Relaxed structures from a DFT study of the aqueous cleavage of the Zr-O bond of Zr(OH)3-OZr(OH)3 (a cluster model of ZrO2) by NH2OH (by its O); 3 further explicit waters

They can include metastable forms and fragments. Learned potentials proposed many of the starting structures.

The reactants' complex (15 H, 1 N, 11 O and 2 Zr atoms, singlet), relaxed in B3LYP-D4 in a continuum of water:
29
pbc="F F F"
O 1.261 2.611 2.688
Zr 0.573 1.034 1.61
O -1.35 1.854 1.459
O -0.366 -0.577 2.523
O 0.819 1.088 -0.366
Zr 0.952 -0.244 -1.8
O -0.831 0.295 -2.66
O 0.252 -2.126 -1.401
O 2.801 -0.911 -0.595
O -3.392 -0.069 -0.433
N -2.634 1.065 -0.768
O -1.707 -1.793 0.492
O 2.175 -0.012 -3.374
O 2.37 -0.054 1.793
H 2.174 2.629 3.01
H -1.981 1.856 2.193
H 0.213 -1.244 2.92
H -1.209 -0.111 -3.453
H 0.87 -2.809 -1.098
H 2.623 -0.615 2.538
H -2.721 -0.75 -0.07
H -3.293 1.777 -1.104
H -1.949 0.828 -1.546
H -1.005 -1.954 -0.189
H -1.23 -1.378 1.26
H -2.123 1.436 0.1
H 2.867 0.657 -3.476
H 2.71 -0.663 0.393
H 3.131 -1.82 -0.643

The products' complex (15 H, 1 N, 11 O and 2 Zr atoms, singlet), relaxed in B3LYP-D4 in a continuum of water:
29
pbc="F F F"
O 1.44 0.633 -1.803
Zr 2.677 0.453 -0.161
O 4.153 -0.377 -1.208
O 2.439 -1.182 1.073
O 3.886 1.968 0.452
Zr -2.435 -0.412 -0.399
O -2.91 -1.348 -2.118
O -3.74 1.122 -0.357
O -1.331 0.721 1.255
O -0.722 -1.633 -0.003
N -0.161 -1.856 1.246
O -1.101 0.937 -1.7
O -3.467 -1.571 0.906
O 1.091 1.383 0.904
H 1.725 0.246 -2.644
H 4.886 -0.742 -1.712
H 3.021 -1.944 0.929
H -2.649 -1.082 -3.011
H -3.84 1.862 0.256
H -0.347 1.023 1.107
H -1.25 1.889 -1.599
H -0.323 -2.83 1.539
H 3.524 2.681 0.997
H -1.795 1.444 1.701
H -0.089 0.809 -1.747
H -0.582 -1.23 1.952
H -4.301 -1.302 1.313
H 0.889 -1.66 1.216
H 1.314 1.999 1.616

An intermediate (15 H, 1 N, 11 O and 2 Zr atoms, singlet), relaxed in B3LYP-D4 in a continuum of water:
29
pbc="F F F"
O -0.64 2.341 0.189
Zr 1.309 1.802 0.633
O 1.664 3.402 1.717
O 1.64 0.446 2.14
O 0.79 -0.007 -0.507
Zr -0.746 -1.549 -0.426
O -0.077 -1.481 1.808
O -1.828 -0.914 -2.074
O -2.02 -2.939 0.286
O 0.225 -2.703 -1.854
N 0.918 -3.054 -0.671
O -2.028 0.142 0.487
O 2.739 2.077 -0.762
O -1.483 1.806 -2.449
H -0.998 3.154 0.575
H 1.762 4.184 2.269
H 1.767 0.766 3.045
H 0.275 -2.317 2.149
H -1.651 -1.361 -2.914
H -2.159 -3.262 1.186
H 0.613 -0.773 2.017
H 0.83 -4.057 -0.485
H 1.909 -2.801 -0.745
H -2.895 0.24 0.063
H -1.576 1.04 0.406
H 3.288 2.875 -0.765
H -1.622 0.832 -2.352
H 1.159 0.035 -1.403
H -1.167 2.079 -1.561

An intermediate (15 H, 1 N, 11 O and 2 Zr atoms, singlet), relaxed in B3LYP-D4 in a continuum of water:
29
pbc="F F F"
O 0.665 -2.689 -1.396
Zr -0.127 -0.93 -2.122
O 1.557 -0.254 -2.997
O -1.28 -0.754 -3.783
O -0.263 0.27 -0.586
Zr -0.39 0.183 1.463
O 0.843 -1.857 1.159
O -1.34 1.979 1.717
O 0.088 -0.225 3.384
O 1.602 1.114 1.296
N 1.949 1.756 0.113
O 0.209 3.896 0.576
O -2.086 -1.024 1.288
O -2.071 -1.82 -1.18
H 1.524 -2.99 -1.727
H 2.396 0.039 -2.619
H -2.243 -0.653 -3.777
H 0.805 -2.272 0.251
H -1.744 2.284 2.542
H 0.728 -0.75 3.882
H 0.636 -2.561 1.792
H 2.971 1.804 0.01
H 1.535 1.241 -0.688
H -0.421 3.247 0.991
H -0.26 4.246 -0.196
H 1.531 2.717 0.11
H -2.394 -1.631 1.976
H -2.145 -1.605 -0.19
H -2.275 -2.76 -1.29

An intermediate (15 H, 1 N, 11 O and 2 Zr atoms, singlet), relaxed in B3LYP-D4 in a continuum of water:
29
pbc="F F F"
O -1.449 1.417 -2.275
Zr -1.252 -0.189 -1.04
O 0.498 -0.882 -1.93
O -2.126 -1.703 -2.671
O -0.34 0.68 0.482
Zr 1.165 0.376 1.838
O 3.05 0.311 2.604
O 0.628 -1.64 2.022
O 2.308 -0.341 -0.12
O 1.743 2.384 1.09
N 0.936 2.982 0.132
O -3.189 -0.283 -0.427
O 0.256 1.038 3.525
O -1.048 -2.208 0.143
H -2.268 1.916 -2.397
H 0.602 -1.723 -2.395
H -3.05 -1.583 -2.942
H -0.386 -2.071 0.906
H 1.264 -2.327 2.264
H -1.622 -1.824 -3.491
H 1.675 -0.611 -0.86
H 0.563 3.881 0.469
H 0.144 2.323 -0.07
H 2.931 -1.073 -0.007
H -3.86 -0.965 -0.558
H 1.461 3.16 -0.737
H -0.698 1.098 3.668
H 3.936 0.375 2.226
H -1.87 -2.514 0.553

An intermediate (15 H, 1 N, 11 O and 2 Zr atoms, singlet), relaxed in B3LYP-D4 in a continuum of water:
29
pbc="F F F"
O 1.027 2.422 2.466
Zr -0.052 0.809 1.949
O -0.952 0.487 3.727
O -1.286 -1.076 1.227
O 0.766 0.81 -0.105
Zr 0.804 -0.524 -1.811
O 2.678 -0.039 -2.359
O 1.538 -1.828 -0.091
O 0.569 -2.303 -2.733
O -1.38 -0.574 -1.352
N -2.042 0.653 -1.422
O -1.679 1.763 1.033
O 0.042 0.852 -3.135
O 1.407 -0.697 2.211
H 1.947 2.473 2.758
H -1.579 -0.193 4.003
H -0.821 -1.912 1.386
H 1.516 -1.463 0.865
H 1.415 -2.787 -0.063
H 1.327 1.587 -0.251
H -1.39 -1.01 0.233
H -1.587 1.206 -2.177
H -1.965 1.168 -0.487
H -2.514 1.828 1.518
H 3.049 0.752 -2.77
H -3.033 0.503 -1.655
H 0.594 1.535 -3.54
H 1.341 -1.288 2.974
H 0.257 -3.155 -2.401

The products' complex (15 H, 1 N, 11 O and 2 Zr atoms, singlet), relaxed in B3LYP-D4 in a continuum of water:
29
pbc="F F F"
O -2.844 -1.36 -2.721
Zr -0.912 -0.827 -2.482
O -0.878 0.896 -3.562
O -0.145 -2.047 -3.893
O -1.554 0.627 -0.805
Zr 0.886 0.406 2.124
O 1.871 0.911 0.387
O -1.116 0.185 1.74
O 2.152 -0.345 3.488
O 1.068 2.44 2.533
N 0.286 1.991 3.628
O -0.555 -2.08 -0.826
O 0.92 -1.654 1.181
O 1.233 -0.22 -1.857
H -3.603 -0.982 -2.256
H -0.46 1.747 -3.382
H 0.146 -1.791 -4.779
H 2.111 1.838 0.244
H -1.815 0.538 2.308
H -1.306 -2.618 -0.536
H -0.618 2.474 3.64
H 1.73 0.254 -2.54
H -1.468 1.581 -0.946
H 1.933 -0.913 4.24
H -1.414 0.457 0.179
H 0.777 2.16 4.511
H 0.326 -1.84 0.35
H 1.784 -2.058 1.01
H 1.466 0.229 -0.976

The reactants' complex (15 H, 1 N, 11 O and 2 Zr atoms, singlet), relaxed in B3LYP-D4 in a continuum of water:
29
pbc="F F F"
O 0.151 3.372 1.333
Zr 0.468 1.381 1.188
O -1.269 0.8 2.313
O 1.644 1.203 2.845
O -0.59 0.905 -0.505
Zr -0.348 -0.242 -2.046
O -1.989 -1.442 -1.709
O 1.662 0.812 -2.461
O 0.976 -1.704 -1.434
O -2.766 -1.05 1.625
N -1.899 -1.938 0.978
O 0.841 -1.032 1.135
O -0.905 0.563 -3.815
O 2.176 1.48 -0.075
H -0.387 3.908 0.734
H -1.198 0.803 3.278
H 2.113 0.474 3.269
H -2.278 -2.158 -2.293
H 1.606 1.606 -3.015
H 3.079 1.533 0.264
H -2.154 -0.233 1.931
H -2.117 -2.897 1.275
H -0.905 -1.726 1.215
H 1.038 -1.373 0.212
H 1.528 -1.379 1.724
H -2 -1.85 -0.078
H -0.339 0.792 -4.564
H 1.986 1.123 -1.528
H 1.874 -1.732 -1.795
